First-principles data

At the DFT (r2SCAN) level, Ni3Pd3InSn [Pm] (+1% biaxial strain in the (010) plane) shows a mean atomic volume of 15 Å^3/atom. At the r2SCAN+D3(BJ) level, C6H4N2Se [P21/c, No. 14] (at 3 GPa) (remark: doubtful: two programs disagree under rVV10) shows an average electron effective mass of 2.46 m_0. According to DFT (LDA), VCuSn2 [P4/mmm, No. 123] (remark: not the ground state; doubtful) has a N(E) within ~0.2 eV of E_F of 0.890 states/eV per atom and a mean carrier speed at the Fermi energy of 3.781 10⁵ m/s. According to PET-OMAD-S+D3(BJ) (machine-learned potential), Cs2GeTe2 [Ibam, No. 72] has a lowest zone-centre optic mode frequency (negative when imaginary) of -34.26 cm^-1. At the PET-OMAD-S (machine-learned potential) level, AgCu2Al [Pm, No. 6] (+2.4% uniaxial strain along [010]) shows an E_strain of 1.232 meV/atom and a longitudinal stress in uniaxial tension (+) or compression (−) of 1.151 GPa. At the SevenNet-0 (machine-learned potential) level, KAg3ZnC6N6 [P312, No. 149] shows a formation energy of 0.1 eV/atom. According to DFT (r2SCAN), Sc8Ru6CoRh [Cmmm, No. 65] (+1.5% uniaxial strain along [010]) has a lattice parameter a of 6.348 Å, a lattice parameter b of 12.95 Å, a unit cell dimension c of 6.364 Å, a volumetric mass density of 7.163 g/cm3, a mean nearest-neighbor separation of 2.759 Å and a shortest Ru–neighbor distance in the first coordination shell of 2.751 Å. At the SevenNet-0 (machine-learned potential) level, ordered In0.5Ga1.5Al2NSb3 [Cm, No. 8] shows a mean atomic volume of 27 Å^3/atom.